Simulation summary

We ran HSE06 on the (10-10) surface of NbMoCo4 (P-3m1) (4.0 Å film) and found that its calculated bandgap energy is 0.00 eV.
When LaSc2In3 (P4/mmm) is calculated with r2SCAN+SOC, the cell volume per atom is 25.0 Å³ per atom.
When rhombohedral Mg2S2Te3Zn3 (R3m, No. 160) is calculated with MS-B86bl, the calculated bandgap energy is 0.98 eV.
When monoclinic Mg2AgInSe4 (magnesium silver indium selenide) (Cm, No. 8) is calculated with PET-OMAD-S (machine-learned potential), the cell volume per atom is 26.7 Å³ per atom.
We ran BLYP on a film, in (010) orientation, of copper indium sulfide (CuInS2) (about 8 Å thick (on the ordered crystal's own axes)) and found that its ionisation energy is 4.93 eV.
When the (11-20) face of trigonal AuSnAs (gold tin arsenide) (P3m1, No. 156) (9.8 Å film) is calculated with PBEsol, the electron work function is 4.64 eV.
We ran r2SCAN+rVV10 on a neutral Zr-site vacancy (V_{Zr}) in cubic ZrCo4Au intermetallic (F-43m, No. 216) (24-atom cell) and found that its D(E) averaged from about 0.4 eV below to about 0.4 eV above EF is 0.928 states/eV per atom, its DOS spin polarization near EF is -54.06 %, its net spin magnetic moment per cell is 26.95 Bohr magnetons and its maximum local spin moment is 1.915 Bohr magnetons.
When monoclinic Pd8SbTe2(1 0 0) (C2/m, No. 12) (21.4 Å film) is calculated with PBEsol, the D(E) averaged from about 0.2 eV below to about 0.2 eV above EF is 0.433 states/eV per atom.
When Be substituting for Pt (site 3 of 3) in Pt3Al (P4/mbm) (1 in 24) is calculated with MACE-MPA-0 (machine-learned potential), the substitution energy is -0.28 eV.
We ran MACE-MPA-0 (machine-learned potential) on tetragonal HfTaSi (hafnium tantalum silicide) (I4/mmm, No. 139) and found that its B0 is 177 GPa.
We ran PBEsol on tetragonal Rb2NaLaF6 (rubidium sodium lanthanum fluoride) (I4/m, No. 87) and found that its lowest zone-center optical phonon frequency (negative if imaginary) is -37.13 cm^-1.
We ran LDA on a film, in (10-10) orientation, of MgZrAl intermetallic (about 14 Å thick (on the ordered crystal's own axes)) and found that its electron work function is 4.11 eV.